First-principles data

We ran HSE06 on YMnFeSi2 (space group I-4m2, No. 119) (remark: doubtful) and found that its V/N is 16.9 Å³ per atom.
When Ti6PdSb2 (space group P-62m, No. 189) is calculated with HSE06, the V/N is 17.7 Å³ per atom.